Task: estimate the r²SCAN result for Sr<sub>2</sub>Au<sub>3</sub>Zn<sub>2</sub> (Cmcm).
Answer: absorption of a small sphere in water (400 to 700 nm) 29 μm²/μm³ and absorption of a small sphere in water (700 to 1350 nm) 4.8 μm²/μm³

Q: What does r²SCAN give for Sr2GaSi (Amm2)?
A: The plasma frequency is 2.18 eV, the rms Fermi velocity is 3.81 ×10⁵ m/s, the resistivity times mean free path is 40.5 ×10⁻¹⁶ Ω m², the lowest plasma frequency is 0.96 eV, the highest plasma frequency is 3.18 eV and the resistivity times mean free path along best axis is 19.6 ×10⁻¹⁶ Ω m².

Q: What does r²SCAN give for Ca<sub>4</sub>Ag<sub>3</sub>Au (Pmm2)?
A: The mean Bader charge (Ca) is 1.36 e, the mean Bader charge (Ag) is -1.29 e and the mean Bader charge (Au) is -1.60 e.

Task: estimate the r²SCAN result for CaSc2Au2 (P4/mbm).
Answer: width of hyperbolic range 0.00 eV and mean interband ε2 from 800 to 2500 nm 33

Q: What does r²SCAN+U give for Na<sub>2</sub>Cu<sub>5</sub>Si<sub>4</sub>O<sub>14</sub> (P-1)?
A: The calculated least direct gap is 2.41 eV.

Q: What does r²SCAN give for BaSrMnCu<sub>2</sub>As<sub>2</sub>O<sub>2</sub> (I4mm)?
A: The energy of formation is -1.47 eV/atom.

Task: estimate the r²SCAN+rVV10 result for Ba<sub>4</sub>Te<sub>3</sub>Se (Pmmm).
Answer: field gradient Vzz (Se) 1.56 ×10²¹ V/m² and field gradient's asymmetry (Se) 0.83

Task: estimate the r²SCAN result for MnPd<sub>5</sub>P (P4/mmm).
Answer: nearest neighbours (Pd–P) 2.41 Å and nearest neighbours (Mn–Pd) 2.76 Å

Q: What does r²SCAN+U give for Tl<sub>3</sub>Ni<sub>2</sub>PaO<sub>6</sub> (C2/m)?
A: The mean Bader basin volume (Tl) is 22.2 Å³, the mean Bader basin volume (Ni) is 9.6 Å³, the mean Bader basin volume (Pa) is 15.4 Å³ and the mean Bader basin volume (O) is 12.6 Å³.

Task: estimate the r²SCAN result for the 99Ru Mössbauer spectrum of ZrNiRu<sub>2</sub>B (P4/mmm).
Answer: isomer shift against Ru metal (Ru) -0.22 mm/s, quadrupole coupling (Ru) 0.69 mm/s, field gradient Vzz (Ru) 8.86 ×10²¹ V/m² and field gradient's asymmetry (Ru) 0.73

Q: What does r²SCAN give for Ti<sub>2</sub>Pt<sub>3</sub>Si<sub>4</sub> (Cmce)?
A: The unscreened plasma energy of free electrons is 2.50 eV, the least unscreened plasma energy over polarisations is 1.93 eV, the lowest plasmon is 20.48 eV, the sunlight absorbed by an opaque piece is 48 %, the daylight through a 10 nm film is 23 % and the width of hyperbolic range is 0.00 eV.

Task: estimate the r²SCAN result for BaCa<sub>2</sub>Pt (Cmcm).
Answer: states at the Fermi level 0.51 per eV per atom

Task: estimate the r²SCAN result for Ti<sub>2</sub>Fe<sub>2</sub>Rh<sub>2</sub>InGa (P-4m2).
Answer: electrons per atom (filled shells, Ga 4p) 2.6 and band centre from the Fermi level (filled shells, Ga 4p) -3.42 eV

Task: estimate the r²SCAN result for Ni9Ge2Sb (P4/mmm).
Answer: nearest neighbours (Ni–Ge) 2.49 Å, nearest neighbours (Ni–Ni) 2.49 Å and nearest neighbours (Ni–Sb) 2.54 Å

Task: estimate the r²SCAN result for Sc<sub>4</sub>PdGe<sub>3</sub> (Pmm2).
Answer: reflectance (450 nm) 42 %, reflectance (550 nm) 46 %, reflectance (633 nm) 49 % and reflectance (650 nm) 50 %

Task: estimate the r²SCAN result for SrPt4B (P6/mmm).
Answer: permittivity at 633 nm (ε1) -2.0 and permittivity at 633 nm (ε2) 21

Task: estimate the r²SCAN result for Hf<sub>2</sub>Ti<sub>4</sub>In<sub>3</sub>N<sub>3</sub> (C2/c).
Answer: electrons per atom (filled shells, In 5p) 2.3, band centre from the Fermi level (filled shells, In 5p) -3.31 eV, electrons per atom (filled shells, N 2p) 4.1 and band centre from the Fermi level (filled shells, N 2p) -5.74 eV

Task: estimate the r²SCAN result for La<sub>2</sub>MgZnS<sub>5</sub> (Cmc2<sub>1</sub>).
Answer: volume 21.5 Å³/atom

Task: estimate the r²SCAN result for Cu<sub>4</sub>InGa (F-43m).
Answer: nearest neighbours (Cu–Cu) 2.44 Å, nearest neighbours (Cu–Ga) 2.87 Å and nearest neighbours (Cu–In) 2.87 Å

Q: What does r²SCAN shifted to the HSE06 gap give for LiLa<sub>5</sub>Si<sub>4</sub>ON<sub>10</sub> (P1)?
A: The onset of direct absorption at 1 per μm is 3.58 eV, the calculated onset above band gap is 0.17 eV, the onset of direct absorption at 10 per μm is 4.03 eV, the direct absorption at 589 nm is 0.00 per μm and the efficiency of an ideal solar cell 0.5 μm thick by direct absorption is 1.0 %.

Task: estimate the r²SCAN result for Pt<sub>2</sub>ZnGa<sub>4</sub> (R-3m) (remark: metallic, and in good metals electrons carry most of the heat).
Answer: bulk over shear modulus 4.90, longitudinal sound speed 2.90 km/s, transverse sound speed 1.16 km/s, mean sound speed 1.31 km/s, Debye temperature 150 K and minimum lattice thermal conductivity 0.43 W/(m K)

Q: What does r²SCAN+rVV10 give for Cs2PtSb2 (Cmcm)?
A: The mean electron mass is 0.61 m_e.

Task: estimate the r²SCAN result for Hf<sub>2</sub>Pt<sub>2</sub>Cu<sub>2</sub>InAl (P-4m2).
Answer: volume 16.3 Å³/atom

Task: estimate the r²SCAN result for MgPdGa (P-6m2).
Answer: permittivity at 633 nm (ε1) -11 and permittivity at 633 nm (ε2) 22

Q: What does r²SCAN+rVV10 give for La5RhSe4 (I4/mmm)?
A: The permittivity at 633 nm (ε1) is 1.2 and the permittivity at 633 nm (ε2) is 4.1.

Q: What does r²SCAN+U+rVV10 give for Na<sub>2</sub>TlMnCl<sub>6</sub> (R3)?
A: The energy above hull is 60 meV/atom, the density is 3.41 g/cm³ and the formation energy with spin-orbit coupling is -1.551 eV/atom.

Task: estimate the r²SCAN+rVV10 result for CaLaY<sub>2</sub>As<sub>4</sub> (P2/m).
Answer: energy of formation -1.62 eV/atom

Q: What does r²SCAN+rVV10 give for Cs2GdYTe4 (P-3m1)?
A: The energy above hull is 0.0 meV/atom, the cohesive energy is 4.19 eV/atom, the density is 5.42 g/cm³ and the formation energy with spin-orbit coupling is -1.654 eV/atom.

Task: estimate the r²SCAN result for ZrMn2Pd8 (C2/m).
Answer: largest spin moment within a sphere 4.14 μB

Task: estimate the r²SCAN result for TaV<sub>2</sub>Al (P4/mmm) (remark: With all its spins parallel, the crystal lies 170 meV per spin above this order in r2SCAN, which is far less than in the model. So its spins don't follow the model, and none of these values can be relied on; may be wrong, to judge by measurements).
Answer: Neel temperature 2090 K, mean field temperature 2700 K, Curie Weiss temperature -1660 K, magnon bandwidth 788 meV and fastest magnon speed 200 km/s

Task: estimate the r²SCAN+rVV10 result for tetragonal CsAgCl<sub>2</sub>.
Answer: electron density of states mass 0.37 m_e, effective density of conduction states at 300 K 5.5e+18 per cm³, distance to the next conduction band 0.76 eV, hole mass 1.7 m_e, hole density of states mass 6.1 m_e and effective density of valence states at 300 K 3.8e+20 per cm³

Q: What does r²SCAN+rVV10 give for Y<sub>5</sub>Sb<sub>4</sub>Te (I4/mmm)?
A: The field gradient Vzz (Te) is -1.24 ×10²¹ V/m² and the field gradient's asymmetry (Te) is 0.00.